Computed values

Au3Sn2 (space group Fdd2), (010) surface, 7.0 Å film | PBEsol (remark: doubtful) | density of states within about 0.2 eV of the Fermi level 0.453 states/eV per atom
In3AlSb4 (space group #8), Bi_Sb (site 6 of 8), 1 out of 16 | TM | computed widest gap near the Fermi level 0.208 eV | computed gap between filled and empty levels 0.208 eV
AgIn4AlSe8 (space group #111), neutral H_i, 28-atom cell, chemical potentials of the pure elements | PBEsol (remark: doubtful: the cell, or its vacuum, may be too small for this result) | defect formation energy 0.86 eV
V2MoTe6 (space group #12), isolated sheet, 1L | rVV10 | density of states within about 0.2 eV of the Fermi level 0.446 states/eV per atom